DFT results

amorphous Ga-Zn-O with Ga:Zn = 5:1, Ga atom (bonded to 5 O; 3.55 Å from the defect) at interstitial H (charge -1; as a hydroxyl; nearest metals Ga at 2.6 Å, Zn at 2.7 Å, Ga at 3.1 Å, Ga at 3.2 Å and Ga at 3.3 Å) / DFT-r2SCAN (remark: not checked against measurements; a learned potential made the glass; metals trap two of the electrons, and in HSE06 such forms are almost never as stable as charge +1; includes a lasting rearrangement of the glass; without the cell's charged background, about 0.2 eV higher per unit of positive charge; with the core hole its sign may differ) / ΔE_B(Ga 1s, initial state) with respect to the pristine-film Ga average 0.35 eV / initial-state Ga 1s core-level binding energy shift relative to the same atom in the defect-free structure -0.17 eV
O diffusing outward at the Si-terminated (111) surface of TiSi2 in the C54 structure, axes a < b < c, the most weakly bound atom of an adsorbed layer of 4.4 O atoms/nm² (3 per cell), with the others left on the surface, from its most stable site up to 2.15 Å deep to that on the surface / RPBE + harmonic transition-state theory on rescaled rev-vdW-DF2 geometries and vibrations (remark: not checked against measurements; the clean surface is partly reconstructed; metastable, as a structure with a displaced host atom lies lower) / decadic logarithm of the 200 °C rate coefficient in s⁻¹ 11.8 / decadic logarithm of the 300 °C rate coefficient in s⁻¹ 12.0 / decadic logarithm of the 400 °C rate coefficient in s⁻¹ 12.2
vapor-phase elimination of atomic Cl from MoOCl2 to give MoOCl / ωB97M-V//ωB97X-D3(BJ) (remark: not checked against measurements) / bond cleavage energy at 0 K 4.40 eV
interstitial Cl in amorphous InGaZnO4 of low density (4.75 g/cm³), mean over sites, Fermi level at the conduction band minimum, against ½Cl2 / DFT-r2SCAN (remark: a learned potential made the glass; not checked against measurements) / formation energy in charge state -1 -1.88 eV
α-quartz SiO2 [P3221, no. 154], C_Si–F_O complex, charge 0, spin 1/2, about C1 symmetry, nucleus: F with 1 Si at 1.58 Å, part of the defect, 2.85 Å from the atom with the most spin / PBEsol on HSE06 geometries (remark: in a test radical the isotropic part was over 25% off the all-electron value) / isotropic ¹⁹F hyperfine coupling constant 34.4 MHz / axial component b of the fluorine-19 hyperfine interaction (A∥ = a_iso + 2b) 2.51 MHz
ZnF on Mo(110) / rev-vdW-DF2 (remark: some starts fell apart, so it may be short-lived) / nearest surface Mo distance from adsorbate Zn 2.70 Å / nearest surface Mo distance from adsorbate F 2.05 Å / d(Zn–F) in the adsorbate 2.16 Å
gas-phase reaction SnMe3(OCH2CF3) → SnMe3 + OCH2CF3 / PBE0-D3(BJ) / r(Sn-O), leaving ligand, reactant geometry 2.006 Å / overall Wiberg-Mayer bond order between the leaving ligand and the rest of the complex 0.64 / relaxed force constant of the dissociating bond 263 N/m / atoms-in-molecules (AIM) charge on the leaving ligand in the reactant -0.72 e / D_e to unrelaxed fragments 375 kJ mol⁻¹
gas-phase reaction Sn(tfac)2 → Sn(tfac) + tfac, tfac: trifluoroacetylacetonato / a collision-limit estimate on r²SCAN-D4//PBE0-D3(BJ) (remark: not checked against measurements) / common logarithm of an upper bound on the high-pressure-limit rate constant in s⁻¹ at 200 °C -18.6 / common logarithm of an upper bound on the high-pressure-limit rate constant in s⁻¹ at 300 °C -11.6 / common logarithm of an upper bound on the high-pressure-limit rate constant in s⁻¹ at 400 °C -6.7
EtSH adsorbed on fluorinated monoclinic ZrO2(-111), with 18.0 F per nm², associative (non-dissociative) adsorption at 0.75 nm⁻² / ωB97M-V//r²SCAN+rVV10 (remark: not checked against measurements; the surface is metastable, as it has a lower form; a bond of the surface opens) / adsorption energy (negative if bound) -0.93 eV
a parallel bilayer of boron phosphide on WS2 midway between AbA Bc and AbA Ca stacking, sites lettered from the bottom, anions in capitals, strained to a common lattice / rev-vdW-DF2 (remark: not checked against measurements) / electrostatic potential offset between vacuum plateaus (top minus bottom) 166.8 mV
amorphous In-Zn-O with In:Zn = 1:5, O atom (bonded to 1 In and 3 Zn; 2.75 Å from the defect) at an O vacancy holding two H (charge 0; as two H on metals; the missing O was bonded to 1 In and 3 Zn; nearest metals Zn at 2.0 Å, Zn at 2.1 Å, In at 2.4 Å, Zn at 2.6 Å and Zn at 2.6 Å) / LAK on r²SCAN geometries (remark: such values missed their lab check; a learned potential made the glass) / ¹⁷O quadrupole coupling constant (C_Q) 2.75 MHz
monoclinic HfO2 [P21/c], B on Hf's site, charge 0, C1 symmetry, local vibrational mode: the 3rd highest of 3, mostly of atoms other than the defect's B / DFT-r2SCAN (remark: its lab check passed, but had no case like this) / harmonic vibrational frequency shift on substituting ¹⁰B for the defect's ¹¹B 1.1 cm⁻¹
gas-phase dissociative electron attachment e⁻ + Te(SMe)2 → Te(SMe) + SMe⁻ / r²SCAN-D4//ωB97X-D3(BJ) (remark: not checked against measurements) / thermochemical onset at 0 K 0.33 eV
4H-SiC [P63mc, no. 186], point defect Ti_i, 4H polytype, charge +3, spin 1/2, about Cs symmetry, nucleus: Ti with 6 C at 1.96 to 2.42 Å and 6 Si at 2.23 to 2.54 Å, part of the defect and with the most spin / DD-PBE0 on HSE06 geometries / Voronoi spin population of the atom 0.606 electrons
rutile TiO2 with 2 Ga for Ti and 1 O vacancy in 8 formula units, lowest arrangement found, (101) film clamped to the lattice of IrO2, space group P1, the ideal rutile cell's axes / PBEsol on r²SCAN+rVV10 geometries (remark: not checked against measurements; for one orientation of the dopants) / avg. O Born effective charge (BEC, aa component) -2.84 e / average Z*_bb(O) -2.70 e / site-averaged BEC of O along c -3.19 e
gas-phase formation of SiH2IOCH3 and HI from SiH2I2 and CH3OH by protonolysis / ωB97X-D3(BJ) / ΔS‡ (298 K, 1 bar, singlet path, vs. separated reactants) -164.2 J/(mol K) / vibrational zero-point component of Δ‡H on the singlet PES referenced to the separated reactants 5.5 kJ mol⁻¹
dissociation of CH3OH* into CH2OH* and H* on Si-terminated hexagonal MoSi2(10-11) / harmonic transition-state theory on RPBE//rev-vdW-DF2 / 200 °C forward rate constant, log10(k/s⁻¹) -3.5 / 300 °C forward rate constant, log10(k/s⁻¹) -0.8 / 400 °C forward rate constant, log10(k/s⁻¹) 1.0 / log10 of the reaction probability per incident gas molecule at 300 °C -17.4
borophosphosilicate glass with three B and two P to 14 Si (modelled as Si28B6P4O75), reaction B-O + NH3 → B-NH2 + H-O of one molecule with one B-O bond, at one 1.37 Å bond picked as typical, with the attacked B bonded to 3 O, and the leaving O to 1 B and 1 Si at an angle of 138° to the bond / r²SCAN on r²SCAN+rVV10 geometries (remark: barely checked against measurements; the glass is a bond-switching model; probably about 0.2 eV too low, to judge by coupled cluster on molecules) / relative TS energy ΔE_TS (w.r.t. the gas-phase reactant and guest-free glass) 1.18 eV / barrier height from the molecule's lowest-energy configuration adjacent to the bond 1.63 eV
gas-phase ion-pair formation e⁻ + nPrOH → CH2CH2OH⁺ (rearranged) + CH3⁻ + e⁻, parent molecule: 1-propanol / r²SCAN-D4//ωB97X-D3(BJ) (remark: not checked against measurements) / thermochemical onset at 0 K 10.01 eV
a-In–Ga–Zn–O with cation ratio In:Ga:Zn = 1:3:6, O atom (bonded to 1 Ga and 3 Zn; 3.11 Å from the defect) at an O vacancy holding one H (charge -1; as H on metal; the missing O was bonded to 2 Ga and 2 Zn; nearest metals Ga at 1.3 Å, Zn at 1.8 Å, Zn at 2.0 Å, Zn at 3.1 Å and Ga at 3.6 Å) / DFT-r2SCAN (remark: such values missed their lab check; a learned potential made the glass; metals trap two of the electrons, and in HSE06 such forms are almost never as stable as charge +1; includes a lasting rearrangement of the glass) / ¹⁷O quadrupole coupling constant (C_Q) 2.32 MHz / electric-field-gradient (EFG) asymmetry η 0.76
the reaction CH3CH(CH3)O* → CH3C(CH3)O* + H* on Ni(111) / optB88-vdW//rev-vdW-DF2 (remark: not checked against measurements) / ΔE_rxn (species adsorbed separately) 0.34 eV
SiHF2(a) → SiF2(a) + H(a) on the Si-terminated (10-12) face of TaSi2 / RPBE//rev-vdW-DF2 / energy barrier for the surface reaction from the adsorbed initial state 0.30 eV
isolated neutral Y–Ba atom pair, lowest-lying state found, measured from the free-atom dissociation limit / scalar-relativistic r²SCAN (remark: not checked against measurements) / interaction potential at an internuclear distance of 0.8 Å 630.6 eV / interaction potential at an internuclear distance of 0.9 Å 407.1 eV / interaction potential at an internuclear distance of 1 Å 273.6 eV / interaction potential at an internuclear distance of 1.1 Å 187.8 eV / interaction potential at an internuclear distance of 1.2 Å 130.3 eV / interaction potential at an internuclear distance of 1.3 Å 90.66 eV
wurtzite-type AlN with antimony substituted on 16.7% of the cation sites, fully relaxed, one Al40Sb8N48 SQS, uniform switching through the layered hexagonal (P6_3/mmc) structure / r²SCAN+rVV10 (remark: not checked against measurements) / ΔE(reversed − initial), same dopant site occupancy -6.9 meV per formula unit
amorphous In-Zn-O with In:Zn = 1:1, O atom (bonded to 1 In and 3 Zn; 3.25 Å from the defect) at interstitial H (charge +1; as a hydroxyl; nearest metals Zn at 2.5 Å, Zn at 2.5 Å, In at 2.8 Å, In at 2.9 Å and In at 3.1 Å) / DFT-r2SCAN (remark: such values missed their lab check; a learned potential made the glass) / ¹⁷O quadrupole coupling constant (C_Q) -1.99 MHz / electric-field-gradient (EFG) asymmetry η 0.50
electron-induced heterolysis GaCl(NH2) → GaCl⁺ + NH2⁻ in the gas phase / B2GP-PLYP-D3(BJ)//ωB97X-D3(BJ) (remark: not checked against measurements) / thermochemical onset at 0 K 10.57 eV
the Σ13 (431)[-111] symmetric tilt grain boundary in fcc Cu / DFT-PBEsol (remark: the same calculation in r2SCAN missed its lab check) / grain boundary formation energy 0.977 J m-2
Si0.5Ge0.5(100)-(2×1) with the single dangling bond of every dimer atom passivated by H, band of the bend of SiH bonded to three Ge (mixed with the bend of SiH bonded to two Ge and Si; 2 modes per cell) at the reacting site before the step Si-H* + Hf(NMe2)4 → Si-Hf(NMe2)3* + HNMe2, in-plane cell area of 1.2 nm² / rev-vdW-DF2 (remark: not checked against measurements; one random arrangement of the alloy) / I_IR per cell (E ⊥ surface) 0.1 km/mol
diamond cubic Si, Fe_i–H_i complex, charge +2, spin 3/2, about Cs symmetry, nucleus: Si with 4 Si at 2.34 to 2.36 Å, 4.79 Å from the atom with the most spin, mean of 2 alike / PBEsol on HSE06 geometries / Voronoi spin population of the atom 0.015 electrons
gas-phase reaction AlCl2(NMe2) → AlCl(NMe2) + Cl / ωB97M-V//PBE0-D3(BJ) (remark: not checked against measurements) / BDE_298 505.8 kJ mol⁻¹ / G(products) − G(reactants) at 298 K and 1 bar 464 kJ mol⁻¹ / G(products) − G(reactants) at 500 K and 1 bar 435 kJ mol⁻¹ / G(products) − G(reactants) at 700 K and 1 bar 406 kJ mol⁻¹
Ti vacancy in a stack of amorphous HfO2 between TiN(001) electrodes, at interface 1 in the electrode's terminating plane, bound to 5 N + 1 O, defect density 8.6×10¹³ per cm² / DFT-PBEsol (remark: one site in one model; not checked against measurements) / formation energy at the electrode's Fermi level (against hcp Ti) 4.69 eV
a-In–Ga–Zn–O with cation ratio In:Ga:Zn = 1:1:2, Ga atom (neighbours O at 1.79, 1.82 and 1.84 Å; nearest metal Ga at 2.90 Å; 2.04 Å from the defect) at an O vacancy (charge +1; the missing O was bonded to 2 Ga and 1 Zn; nearest metals Ga at 1.6 Å, Ga at 2.0 Å, Zn at 2.3 Å, Zn at 3.5 Å and Ga at 3.6 Å) / HSE06 on r²SCAN geometries (remark: a learned potential made the glass; this form is never the stable one in HSE06) / s contribution to the local spin moment in the PAW sphere 0.011 electrons / p-electron spin moment of the atom within its PAW sphere 0.034 electrons / d-orbital spin population in the atom's PAW sphere 0.013 electrons